Calculated properties

Ca2Ge (dicalcium germanide) [Pnma], on the r2SCAN structure
functional: QSGW with the vertex
theoretical least direct gap: 0.94 eV

Ba2V2Te2O11 [P2_1/m]
functional: r²SCAN+rVV10
lattice constant a: 7.435 Å
lattice constant b: 7.641 Å
lattice constant c: 9.550 Å
cell angle β: 93.78 degrees

Hg3Se2Br2 [C2/m]
functional: r2SCAN
cohesive energy: 1.75 eV per atom

Ba2BiInSe5 [Cmc2_1]
functional: r²SCANh
theoretical least direct gap: 2.24 eV